DFT results

According to ωB97M-V//ωB97X-D3(BJ), the gas-phase dissociation SH(NEtMe)⁺ → SH⁺ + NEtMe (remark: not checked against measurements) has a dissociation energy at 0 K of 5.23 eV.
According to ωB97M-V//ωB97X-D3(BJ), the gas-phase dissociation WCl5(NHMe)⁺ → WCl5⁺ + NHMe (remark: not checked against measurements; the ion is at best metastable) has a dissociation energy at 0 K of 1.89 eV.